DFT results

| Compound | Space group | Case | experiment | Functional | Result |
|---|---|---|---|---|---|
| trigonal ordered MgS0.5Te0.5 | P3m1 | +1% biaxial strain in the (0001) plane | - | PBEsol | unit-cell edge length a 4.336 Å; unit-cell parameter c 13.64 Å; calculated density 3.115 g cm⁻³; average nearest-neighbor distance 2.556 Å; shortest center-to-vertex distance in the Te coordination polyhedron 2.717 Å; longest Te–neighbour distance in the first coordination sphere 2.816 Å |
| ZrWN2 | R-3m | at 10 GPa | - | PBE | density of states within about 0.2 eV of the Fermi energy 0.443 states/eV per atom; mean magnitude of the group velocity on the Fermi surface 6.365 10⁵ m/s |
| rhombohedral HfZrCSe | R3m | -1.2% biaxial strain in the (0001) plane | - | SevenNet-0 (machine-learned potential) | total energy per atom referenced to zero strain 3.521 meV per atom; mean in-plane stress (negative in compression) -2.909 GPa |
| trigonal Ga2AlP2As | P3m1 | at 6 GPa | - | PET-OMat-S (machine-learned potential) | average volume per atom 20.3 A^3/atom |
| tetragonal ordered Hf0.75Zr0.25O2 | I-42m | - | - | MACE-MPA-0 (machine-learned potential) | average volume per atom 11.4 A^3/atom |
| trigonal In5AlN6 | P3m1 | +0.75% biaxial strain in the (0001) plane | - | PBE | total energy per atom referenced to zero strain 1.115 meV per atom; mean in-plane stress (negative in compression) 1.819 GPa |
| monoclinic Ga2AlBN4 | Pm | on the lattice of In2AlBN4 | - | r2SCAN | electron band mass 0.23 m0 |
| orthorhombic Ca2PtZn | Amm2 | - | - | LAK | density of states within about 0.2 eV of the Fermi energy 0.515 states/eV per atom; mean magnitude of the group velocity on the Fermi surface 5.201 10⁵ m/s |
| orthorhombic Mg2CdZn2Te5 | Imm2 | +1.5% biaxial strain in the (010) plane, other dimensions held | - | LDA | calculated band gap E_g 1.13 eV |
| orthorhombic ScPb2TaO6 | Amm2 | - | ScPb2TaO6 (perovskite): refractive index = 2.443 (single crystal, at 700 nm, prism critical angle) | PBEsol | lowest q = 0 optical phonon frequency ν_opt (minus sign if imaginary) 44.56 cm-1; average high-frequency dielectric constant 6.248; static refractive index n(0) averaged over directions 2.500 |
| CuAu-ordered AgInSe2 | - | +3% biaxial strain in the (110) plane | - | MACE-MPA-0+D3(BJ) (machine-learned potential) | lowest q = 0 optical phonon frequency ν_opt (minus sign if imaginary) 24.20 cm-1 |
| Hf8C3N3 | C2/m | -1% biaxial strain in the (001) plane | - | r2SCAN | average volume per atom 13.5 A^3/atom |
| trigonal PbGeCSi | P3m1 | - | - | PBEsol | heat of formation 0.67 eV per atom |
| trigonal Sc2CS | P3m1 | -0.75% biaxial strain in the (0001) plane | - | PET-OMat-S (machine-learned potential) | total energy per atom referenced to zero strain 0.774 meV per atom; mean in-plane stress (negative in compression) -0.821 GPa |
| orthorhombic TiGeO4 | Cmmm | +1.6% biaxial strain in the (001) plane | - | optB88-vdW | total energy per atom referenced to zero strain 5.451 meV per atom; mean in-plane stress (negative in compression) 5.142 GPa |
| trigonal Al5GaN6 | P31m | -4.5% uniaxial strain along [0001] | - | PBEsol | total energy per atom referenced to zero strain 20.69 meV per atom; uniaxial stress σ (positive in tension) -12.85 GPa |